Crystal & Case & Theory & Remark & Result \\
\hline
In-Ga-Zn oxide (amorphous, 3:1:1 metal atomic ratio) & O atom (bonded to 3 In and 1 Ga at 1.95 to 2.25 Å), defect-free, quenched sample 4 & r2SCAN meta-GGA & such values missed their lab check; a learned potential made the glass & ¹⁷O quadrupole coupling C_Q (eQV_zz/h) 2.53 MHz; electric field gradient asymmetry parameter 0.48 \\
monoclinic Ga$_{2}$O$_{3}$ & vacant Ga site (Vac$_\text{Ga}$), on the Ga site with 4 O neighbours at a mean 1.84 Å, net spin 1 μB at charge -2 and 0 μB at charge -3, in a metastable form at charge -2 & DD-r²SCAN & one charge is never the lowest (negative U) & (3-/2-) charge transition level above the VBM 2.61 eV; (3-/2-) charge transition level below the CBM 2.93 eV \\
B in place of one Si atom 4.2 Å below the Si-terminated TaSi2(10-12) surface & - & RPBE on rescaled rev-vdW-DF2 geometries & the same calculation in rev-vdW-DF2 missed its lab check on pure metals & reaction energy of B-for-Si substitution by BH$_{3}$ gas, with 3/2 H$_{2}$(g) and solid Si as by-products 0.67 eV \\
polar orthorhombic (Pca21) ZrO2 with Y on 6.25% of the cation sites and Nb on 6.25% of the cation sites & (001) film at +2% biaxial strain, one quasi-random Zr28Y2Nb2O64 cell, single domain, axis 1 the long one and 3 along the polarization as counted from fluorite & r2SCAN meta-GGA & not checked against measurements & stiffness tensor element c$_{44}$ 75 GPa; stiffness tensor element c$_{55}$ 45 GPa; stiffness tensor element c$_{66}$ 84 GPa \\
near-interface Si dangling bond with two O and one Si back-bonds at SiO$_{2}$ on Si(001) (model 2) & 0.9 Å into the amorphous SiO2 from interface 1, total charge 0, reaction: Si• + H2 → Si-H + H & RPBE & one path at one site in one model; the end is hardly a minimum; the same calculation in HSE06 missed its lab check & E$_{a}$,rev 0.02 eV; ΔE$_{rxn}$ 1.02 eV \\
In-Ga-Zn oxide (amorphous, 1:1:4 metal atomic ratio) & O atom (bonded to 1 In, 1 Ga and 1 Zn; 3.40 Å from the defect) at an O vacancy (charge +2; the missing O was bonded to 2 Ga and 1 Zn; nearest metals Zn at 2.6 Å, Ga at 3.0 Å, Zn at 3.1 Å, Ga at 3.1 Å and In at 3.1 Å) & HSE06 on r²SCAN geometries & such values missed their lab check; a learned potential made the glass; includes a lasting rearrangement of the glass & ¹⁷O quadrupole coupling C_Q (eQV_zz/h) 5.25 MHz \\
dissociation of adsorbed SiFI3 into adsorbed SiFI2 and I on the Co/Si-terminated CoSi(100) surface & - & r²SCAN+rVV10//rev-vdW-DF2 & the same calculation in rev-vdW-DF2 missed its lab check; the barrier may be too low, as DFT didn't follow the whole path; the slab's lower magnetic state isn't used & reaction barrier measured from the adsorbed reactant 0.12 eV; apparent activation barrier, referenced to the gas-phase reactant -2.87 eV \\
Hf$_{0.25}$Zr$_{0.75}$O$_{2}$:Sr (Pca2₁, 3.12% cation-site substitution, 1.56% of O sites vacant for charge balance) & stress-free, one quasi-random Zr24Hf7SrO63 cell, single domain, axis 1 the long one and 3 along the polarization as counted from fluorite & GGA-PBEsol & not checked against measurements & stiffness tensor element c$_{11}$ 354 GPa; stiffness tensor element c$_{22}$ 357 GPa; stiffness tensor element c$_{33}$ 353 GPa; stiffness tensor element c$_{23}$ 120 GPa; stiffness tensor element c$_{13}$ 112 GPa; stiffness tensor element c$_{12}$ 140 GPa \\
aqueous cleavage of the Si-Si bond of Si(OSiH3)(SiH3)(OH)-SiH3 (a cluster model of silicon with oxygen) by F⁻ & 3 further explicit waters, etchant at 1 mol/L, an alternative to the lowest path found, associative path & r²SCAN-D4/SMD//B3LYP-D4 & this method missed its lab check & effective activation Gibbs energy at 25 °C (maximum rise above the lowest preceding minimum, reactants included) 46.1 kJ/mol \\
hexagonal GeO$_{2}$ & As incorporated on the O sublattice (As$_\text{O}$) & r²SCAN with HSE06 band edges & a further charge may be stable; this method missed its lab check & most positive stable charge state 5 e; minimum stable charge state -1 e \\
dissociative attachment process e + AlOBr → Br⁻ + AlO in the gas phase & - & r²SCAN-D4//ωB97X-D3(BJ) & not checked against measurements & thermochemical threshold at 0 K 0.38 eV \\
amorphous HfO$_{2}$ surface with an OH density of 6.7 nm⁻² & (cyclopentadienyl)trimethoxohafnium adsorbed on a full inhibitor layer of bis(dimethylamino)dimethylsilane (bound by SiMe2(NMe2)2 + H* → SiC4H12N* + C2H7N; 1.7 per nm²), less one molecule per cell,, 1.19 nm² cell & rev-vdW-DF2//r²SCAN+rVV10 & not checked against measurements; one patch of a glass that a learned potential made & adsorption energy for molecular (undissociated) adsorption, negative if favourable -1.54 eV \\
the gas-phase ligand exchange CuI + BH3 → CuH + BH2I & - & collision-limit rate theory on ωB97M-V//ωB97X-D3(BJ) & not checked against measurements; no saddle was found, and the real rate may be far lower; one step's saddle wasn't found in DFT & log10 P$_{rxn}$ per collision (upper limit, 100 °C, high-P limit) -12.7; log10 P$_{rxn}$ per collision (upper limit, 200 °C, high-P limit) -10.0; log10 P$_{rxn}$ per collision (upper limit, 300 °C, high-P limit) -8.2; log10 P$_{rxn}$ per collision (upper limit, 400 °C, high-P limit) -7.0 \\
Ga-Zn-O in the amorphous phase (Ga:Zn at. ratio 1:1) & Zn atom (bonded to 4 O; to 5 O without the defect; 3.64 Å from the defect) at an O vacancy (charge +2; the missing O was bonded to 1 Ga and 3 Zn; nearest metals Zn at 2.0 Å, Zn at 2.3 Å, Zn at 2.5 Å, Ga at 3.2 Å and Ga at 3.2 Å) & HSE06 on r²SCAN geometries & such values missed their lab check; a learned potential made the glass; includes a lasting rearrangement of the glass & ⁶⁷Zn C_Q 21.5 MHz \\
a-InGaZnO$_{4}$ obtained at a quenching rate of 3 K ps⁻¹ & Zn atom (bonded to 4 O; 3.94 Å from the defect) at an O vacancy holding one H (charge -1; as H on metal; the missing O was bonded to 2 In and 1 Ga; nearest metals Ga at 1.5 Å, In at 1.8 Å, In at 2.3 Å, Zn at 3.1 Å and Zn at 3.2 Å) & HSE06 on r²SCAN geometries & such values missed their lab check; a learned potential made the glass; it may ionize in a larger cell; metals trap two of the electrons, and in HSE06 such forms are almost never as stable as charge +1 & ⁶⁷Zn C_Q 11.6 MHz \\
an extra O atom in amorphous Ti35Si22N43 & mean over cells, most stable site half filled in equilibrium with ideal triplet O2 gas & PBEsol on rescaled r²SCAN geometries & not checked against measurements; a site's energy may be too low, if the glass itself settled; a most stable site has a host atom moved to another place, and a lower one may have been missed; a learned potential made the glass & log10 of the gas pressure in bar at 25 °C -126.2; log10 of the gas pressure in bar at 100 °C -98.9; log10 of the gas pressure in bar at 400 °C -50.6 \\
3C-SiC & Cd incorporated on the Si sublattice (Cd$_\text{Si}$), charge -2, no free-carrier scattering & HSE06 (partly with r²SCAN force constants) + T-matrix and Boltzmann transport & the same calculation in r2SCAN missed its lab check on dopants that give free carriers; the defect's scattering is probably a little low; may not be converged in the phonon mesh; from a small supercell, whose images affect the defect strongly & defect density threshold for 10% suppression of κ$_{ph}$ at T = 300 K 1.7e+18 cm^-3; defect density threshold for 50% suppression of κ$_{ph}$ at T = 300 K 5e+19 cm^-3 \\
In-Ga-Zn oxide (amorphous, 4:2:3 metal atomic ratio) & Ga atom (bonded to 4 O at 1.83 to 1.87 Å), defect-free, quenched sample 5 & r²SCAN with semicore states & such values missed their lab check; a learned potential made the glass & NQCC C_Q for Ga-71 -9.7 MHz \\
Ni(100) slab, initially bare, with N surface coverage of 1.0 atoms per square nanometre & 0.96 nm² cell & r²SCAN+rVV10 & from a provisional projection; its electronic state is in doubt & baseline mean ICOHP per surviving Ni–Ni back bond, prior to modification, surface Ni that goes on to bond 1 added N -1.11 eV; back-bond strength as mean ICOHP after modification, intact Ni–Ni bonds of surface Ni bonded to 1 added N -0.93 eV \\
isolated Cs⁰–Cs⁰ atom pair & lowest electronic state found, relative to the separate atoms & scalar-relativistic LDA & not checked against measurements & interatomic potential at 0.8 Å 816.0 eV; interatomic potential at 0.9 Å 531.2 eV; interatomic potential at 1 Å 355.4 eV; interatomic potential at 1.1 Å 246.8 eV; interatomic potential at 1.2 Å 176.3 eV; interatomic potential at 1.3 Å 128.4 eV \\
Al(iPr2AMD)(CH$_{3}$)$_{2}$ adsorbed on CoAl(110) with mixed Al–Co termination & iPr-amd: N,N'-diisopropylacetamidinate & rev-vdW-DF2 & - & longest intra-adsorbate C-N bond length 1.52 Å; internal Al-N bond length of the adsorbate 2.17 Å \\
gas-phase reaction MoOCl4 + H2O → MoOCl3(OH) + HCl & - & transition-state theory on PBE0-D3(BJ) & not checked against measurements; the barrier from the reactants' complex may be much higher & log10 of the pseudo-first-order rate coefficient (s⁻¹) at 200 °C under 100 Pa of the co-reactant -0.2; log10 of the pseudo-first-order rate coefficient (s⁻¹) at 300 °C under 100 Pa of the co-reactant 0.3; log10 of the pseudo-first-order rate coefficient (s⁻¹) at 400 °C under 100 Pa of the co-reactant 0.7 \\
hydrogenated amorphous silicon nitride (SiN:H) with 20% H (modelled as Si44N62H26) & one He atom, at one cell's lowest site, centred 2.69 Å from the nearest atom of the undisturbed glass, closest contact He to H 2.69 Å & r²SCAN+rVV10 & not checked against measurements; the glass is a bond-switching model & energy of solution from the gas phase (negative if energetically favourable) -0.04 eV; zero-point correction to the dissolution energy 0.01 eV \\
Si$_{3}$N$_{4}$-covered Si(111) & N atom (bonded to 3 Si at 1.75 to 1.81 Å; 1.2 Å into the amorphous Si3N4 from the interface) in a stack & PBEsol ΔSCF on HSE06 geometries & atoms' shifts narrowly missed their lab check; one small model of the interface & ΔBE(N 1s) vs. the amorphous Si$_{3}$N$_{4}$ interior mean -0.33 eV; initial-state contribution to the N 1s core-level shift relative to the mean line inside the amorphous Si$_{3}$N$_{4}$ 0.22 eV; ΔBE(N 1s) from final-state screening (vs. a-Si$_{3}$N$_{4}$ interior average) -0.55 eV \\